First-principles data

Crystal  Space group  Case  Method  Isotropic ¹⁷O hyperfine constant A_iso [MHz]  Uniaxial hyperfine constant b of the oxygen-17 nucleus (A∥ = a + 2b) [MHz]  Electric quadrupole interaction constant eQV_zz/h of O-17 [MHz]  η  Atomic spin population (Voronoi partitioning) [electrons]  Spin-up minus spin-down s occupation in the atom's PAW sphere [electrons]
baddeleyite-type hafnium oxide  -  vanadium incorporated on the Hf sublattice, charge -2, spin 3/2, about C1 symmetry, nucleus: O with 2 Hf at 1.99 to 2.01 Å and 1 V at 2.09 Å, 2.09 Å from the atom with the most spin  HSE06  1.65  0.53  -0.65  0.33  0.033  -0.001
monoclinic ZrO2  P21/c  Ag on Zr's site, charge -2, spin 1/2, about C1 symmetry, nucleus: O with 3 Zr at 2.15 to 2.23 Å and 1 Ag at 2.21 Å, 2.21 Å from the atom with the most spin  HSE06  -50.9  -20.6  -1.97  0.28  0.120  0.007